First-principles data

[GGA-PBEsol] ZrMo2 in I41/amd, Ti_Zr center, -0.8% (001) epitaxial strain, dopant fraction 1/8: unit cell dimension a = 5.282 Å, unit-cell edge length c = 7.552 Å, ⟨d_NN⟩ (dopant site, 16-fold coordination) = 3.126 Å, change in average atomic volume = -0.693 %
[r²SCAN] ZrSiC2 in R3m, In_Si center, on 1 of 7 sublattice sites: unit cell dimension a = 3.358 Å, unit-cell edge length c = 16.89 Å, ⟨d_NN⟩ (dopant site, 4-fold coordination) = 2.313 Å, change in average atomic volume = 2.950 %
[GGA-PBEsol] CaTiB4C4 in P4/m: unit cell dimension a = 5.283 Å, unit-cell edge length c = 3.249 Å
[GGA-PBEsol] bcc Ta: unit cell dimension a = 3.283 Å, density ρ = 16.98 g/cm³, average nearest-neighbor distance = 2.843 Å, average distance from Ta to its 8 nearest neighbors = 2.843 Å [expt.: a = 3.3 Å (cubic), density = 16654 kg/m³ (bcc, 293 K)]
[GGA-PBEsol] TiSiO4 in Cmmm, Al_Si center, 25% Al substitution: unit cell dimension a = 6.269 Å, cell length b = 6.292 Å, unit-cell edge length c = 2.819 Å, ⟨d_NN⟩ (dopant site, 6-fold coordination) = 1.910 Å, change in average atomic volume = 1.657 %
[r²SCAN] stranskiite (CuZn2As2O8): unit cell dimension a = 5.072 Å, cell length b = 5.303 Å, unit-cell edge length c = 6.690 Å, density ρ = 5.032 g/cm³, average nearest-neighbor distance = 1.747 Å, shortest nearest-neighbor distance = 1.666 Å [expt.: density = 5.23 g/cm³ (stranskiite)]
[GGA-PBEsol] cubic SrTiO3 in Pm-3m, substitutional vanadium on the Ti site, on 1 of 8 sublattice sites: unit cell dimension a = 3.886 Å, ⟨d_NN⟩ (dopant site, 6-fold coordination) = 1.908 Å, change in average atomic volume = -0.736 %
[LDA] KLaTi2O6 in P4/mmm, Ba_K center, on 1 of 4 sublattice sites: unit cell dimension a = 3.874 Å, unit-cell edge length c = 7.746 Å, ⟨d_NN⟩ (dopant site, 12-fold coordination) = 2.801 Å, change in average atomic volume = 1.155 %
[rev-vdW-DF2] WMoSe2Te2 in P3m1, Ti substituting for W, 1 in 4: unit cell dimension a = 3.445 Å, unit-cell edge length c = 13.46 Å, ⟨d_NN⟩ (dopant site, 6-fold coordination) = 2.643 Å, change in average atomic volume = 0.473 %
[PBE+D3(BJ)] Hf2SSeTe2 in Cm, Cl substituting for S (site 2 of 2), 1 in 4: unit cell dimension a = 26.36 Å, cell length b = 3.765 Å, unit-cell edge length c = 6.510 Å, ⟨d_NN⟩ (dopant site, 3-fold coordination) = 2.652 Å, change in average atomic volume = 0.140 %
[GGA-PBE] Ga2AlAs3 in I-4m2, Ge_Al center, on 1 of 5 sublattice sites: unit cell dimension a = 4.087 Å, unit-cell edge length c = 17.36 Å, ⟨d_NN⟩ (dopant site, 4-fold coordination) = 2.531 Å, change in average atomic volume = 1.313 %
[r²SCAN] RuNiSi2 in Pmn21, Al_Si center (site 2 of 2), 25% Al substitution: unit cell dimension a = 3.022 Å, cell length b = 5.553 Å, unit-cell edge length c = 6.202 Å, ⟨d_NN⟩ (dopant site, 8-fold coordination) = 2.514 Å, change in average atomic volume = 2.013 %
[GGA-PBE] CaAg in Cmcm, Ga_Ag center, on 1 of 12 sublattice sites: unit cell dimension a = 4.084 Å, cell length b = 11.39 Å, unit-cell edge length c = 4.679 Å, ⟨d_NN⟩ (dopant site, 9-fold coordination) = 3.112 Å, change in average atomic volume = -0.296 %
[GGA-PBEsol] Pt3Ge2 in Cmcm: unit cell dimension a = 3.471 Å, cell length b = 12.14 Å, unit-cell edge length c = 7.589 Å
[GGA-PBEsol] rock-salt CsF in Fm-3m: unit cell dimension a = 5.955 Å, density ρ = 4.777 g/cm³, average nearest-neighbor distance = 2.978 Å, average distance from Cs to its 6 nearest neighbors = 2.978 Å [expt.: a = 6.014 Å (NaCl structure, 298 K), density = 4.64 g/cm³ (single crystal)]
[PBE+D3(BJ)] Sn2BrI3 in P3m1: unit cell dimension a = 4.427 Å, unit-cell edge length c = 13.65 Å
[GGA-PBEsol] TaC, thin film exposing the (11-20) face, thickness t ≈ 8 Å: unit cell dimension a = 2.855 Å, cell length b = 5.239 Å, average nearest-neighbor distance = 2.138 Å, geometric thickness (center to center of the outermost atoms) = 5.821 Å
[PBE+D3(BJ)] Ga2TeSe in P-3m1: unit cell dimension a = 3.931 Å, unit-cell edge length c = 16.25 Å, density ρ = 5.285 g/cm³, average nearest-neighbor distance = 2.512 Å, mean interlayer distance = 8.124 Å
[GGA-PBE] LiMg6GaO8 in P4/mmm: unit cell dimension a = 4.233 Å, unit-cell edge length c = 8.489 Å
[GGA-PBEsol] Cs2AgYCl6 in Fm-3m, Ba_Y center, on 1 of 4 sublattice sites: unit cell dimension a = 10.67 Å, ⟨d_NN⟩ (dopant site, 6-fold coordination) = 2.932 Å, change in average atomic volume = 2.851 %
[GGA-PBE] Ga2PSb in R3m: unit cell dimension a = 4.146 Å, unit-cell edge length c = 20.39 Å
[r²SCAN] monoclinic HfO2 in P21/c, N_O center (4-fold site), 6.25% N substitution: unit cell dimension a = 5.081 Å, cell length b = 5.185 Å, unit-cell edge length c = 5.299 Å, ⟨d_NN⟩ (dopant site, 4-fold coordination) = 2.229 Å, change in average atomic volume = 0.868 %
[PBE+D3(BJ)] WMoS2Te2 in P3m1, P_Te center (site 1 of 4), on 1 of 12 sublattice sites: unit cell dimension a = 3.299 Å, unit-cell edge length c = 25.61 Å, ⟨d_NN⟩ (dopant site, 3-fold coordination) = 2.445 Å, change in average atomic volume = -1.637 %
[GGA-PBEsol] TaSiC2 in P63mc, N_C center (next to 3 Si and 1 Ta), 25% N substitution: unit cell dimension a = 3.124 Å, unit-cell edge length c = 11.26 Å, ⟨d_NN⟩ (dopant site, 4-fold coordination) = 1.986 Å, change in average atomic volume = -2.304 %
[GGA-PBEsol] SnSiO4 in Cmmm, In_Si center, on 1 of 4 sublattice sites: unit cell dimension a = 6.476 Å, cell length b = 6.508 Å, unit-cell edge length c = 3.027 Å, ⟨d_NN⟩ (dopant site, 6-fold coordination) = 2.132 Å, change in average atomic volume = 6.824 %
[GGA-PBE] clausthalite (PbSe): unit cell dimension a = 6.214 Å [expt.: a = 6.117 Å (cubic)]
[r2SCAN+D3(BJ)] Bi2Sb2Se3Te3 in R3m, Br_Te center (site 2 of 3), on 1 of 12 sublattice sites: unit cell dimension a = 4.225 Å, unit-cell edge length c = 60.08 Å, ⟨d_NN⟩ (dopant site, 3-fold coordination) = 3.010 Å, change in average atomic volume = 0.322 %
[r²SCAN] Zn4S3Se in Pmm2: unit cell dimension a = 3.855 Å, cell length b = 7.713 Å, unit-cell edge length c = 5.462 Å, density ρ = 4.465 g/cm³, average nearest-neighbor distance = 2.347 Å, average distance from Zn to its 4 nearest neighbors = 2.363 Å
[GGA-PBE] HfZrTi2O8 in Imm2, Sb_Ti center (site 1 of 2), on 1 of 6 sublattice sites: unit cell dimension a = 6.757 Å, cell length b = 6.781 Å, unit-cell edge length c = 6.279 Å, ⟨d_NN⟩ (dopant site, 6-fold coordination) = 2.092 Å, change in average atomic volume = 1.740 %
[GGA-PBEsol] Y2Sc3N5 in I4/mmm, O_N center (next to 6 Sc), 20% O substitution: unit cell dimension a = 3.289 Å, unit-cell edge length c = 22.97 Å, ⟨d_NN⟩ (dopant site, 6-fold coordination) = 2.299 Å, change in average atomic volume = -0.869 %
[GGA-PBE] CdZn4S4Se in Cm: unit cell dimension a = 6.817 Å, cell length b = 3.936 Å, unit-cell edge length c = 16.49 Å
[GGA-PBE] Ga4Al2As5Sb in P3m1, Si substituting for As (site 2 of 5), 1 in 15: unit cell dimension a = 4.093 Å, unit-cell edge length c = 20.44 Å, ⟨d_NN⟩ (dopant site, 4-fold coordination) = 2.432 Å, change in average atomic volume = -0.431 %